Calculated properties

## GaAs (gallium arsenide), H-Cu pair (H_i–Cu_Ga), μ_tot(q = 0) = 1 μB, μ_tot(q = -1) = 0 μB
DD-r2SCAN results
remark: such values missed their lab check
emission bandwidth at 0 K for electron capture by a center of charge 0: 0.09 eV
emission FWHM at 0 K for hole capture in charge state -1: 0.08 eV

## quartz (SiO2) in P3221, Li-Mg pair (Li_i–Mg_Si), μ_tot(q = +1) = 2 μB, μ_tot(q = 0) = 1 μB
r²SCAN results
remark: the spin is unsure; such values missed their lab check
emission bandwidth at 0 K for electron capture by a center of charge +1: 0.57 eV

## cubic diamond (C), H-Si pair (H_i–Si_C), spin-polarized, total moment 1 μB at charge state 0 and 0 μB at charge state -1, not the lowest-energy structure but a metastable one at charge state -1
r²SCAN results
remark: the pair isn't bound at some charges; such values missed their lab check
emission bandwidth at 0 K for electron capture by a center of charge 0: 0.29 eV
emission FWHM at 0 K for hole capture in charge state -1: 0.27 eV

## α-Al2O3 in R-3c, Pt on Al's site, net spin 1 μB at charge -2 and 0 μB at charge -3
r²SCAN results
remark: one charge is never the lowest (negative U); such values missed their lab check
emission FWHM at 0 K for hole capture in charge state -3: 0.60 eV